Simulation summary

At the r²SCAN level, BaNi$_{2}$In (R-3m) shows a formation energy per atom of -0.19 eV atom⁻¹.
At the r²SCAN level, MnPd6Ga2 (C2/m) shows a formation energy per atom of -0.51 eV atom⁻¹.
At the r²SCAN+rVV10 level, BiCu$_{2}$Te$_{2}$ (P6$_{3}$/mmc) shows a formation energy per atom of -0.06 eV atom⁻¹.
At the r²SCAN level, CuPdAsS$_{2}$ (Cmc2$_{1}$) shows a formation energy per atom of -0.37 eV atom⁻¹.